Simulation summary

compound, system, method, formation energy with the Fermi level at midgap [eV]
CoSb2-type RhP2, "Ge_P, Wyck. 4e, frac. coords 0.34 0.62 0.13, defect's lowest-energy growth limit", r2SCAN with HSE06 band edges, 0.44